Calculated properties

crystal	case	theory	remark	⁶⁷Zn C_Q [MHz]
amorphous In-Zn oxide (In:Zn = 1:2)	Zn atom (bonded to 5 O; 3.28 Å from the defect) at an O vacancy holding one H (charge +1; as H on metal; the missing O was bonded to 4 Zn; nearest metals Zn at 1.9 Å, Zn at 1.9 Å, Zn at 2.4 Å, Zn at 3.1 Å and Zn at 3.2 Å)	HSE06 on r2SCAN geometries	such values missed their lab check; a learned potential made the glass	13.7